Crystal & Space group & Case & Functional & Computed electronic band gap [eV] \\
\hline
In3Al2Sb5 & Imm2 & - & HSE06 hybrid DFT & 1.01 \\
Sr2AuO2Br & R-3m & - & M08-HX & 6.21 \\
orthorhombic CaGa$_{2}$Se$_{2}$Te$_{2}$ & No. 66 & - & GLLB-SC & 1.83 \\
Al2Se2ClBr & Cm & - & HISS+SOC & 4.66 \\
monoclinic Ta$_{5}$Mo & No. 12 & - & HSE06 hybrid DFT & 0.00 \\
monoclinic Sc$_{3}$In$_{2}$N$_{5}$ & No. 12 & - & HSE06 hybrid DFT & 2.56 \\
Si5C & P3m1 & +1.6% biaxial strain in the (0001) plane & HSE06 hybrid DFT & 0.00 \\
orthorhombic Mg$_{4}$Bi$_{2}$AsPO$_{12}$ & No. 38 & under 1.5 GPa pressure & DFT-LDA & 3.50 \\